| compound | space group | case | method | remark | activation energy for Al-vacancy-mediated diffusion at equilibrium under Ni-rich conditions, referenced to the most stable site [eV] | activation energy for Al-vacancy-mediated diffusion at equilibrium under Al-rich conditions, referenced to the most stable site [eV] |
|---|---|---|---|---|---|---|
| Ni2Al3 | P-3m1, No. 164 | dissolved Re, rich limits from the elemental reference phases or the onset of spontaneous vacancy formation, neglecting secondary compound phases | RPBE on r2SCAN geometries | the same calculation in r2SCAN missed its lab check; this route is in doubt | 2.82 | 5.59 |